Computed values

formula	system	functional	remark	quadrupole coupling C_Q of ¹¹⁵In [MHz]
a-InGaZnO4	In atom (bonded to 6 O; to 5 O without the defect; 2.65 Å from the defect) at an O vacancy holding two H (charge +2; as one H on metal and a hydroxyl; the missing O was bonded to 2 Ga and 1 Zn; nearest metals Ga at 1.8 Å, Ga at 1.9 Å, Zn at 2.5 Å, Zn at 3.9 Å and Ga at 3.9 Å)	LAK on r2SCAN geometries	such values missed their lab check, which had only other elements; a learned potential made the glass	340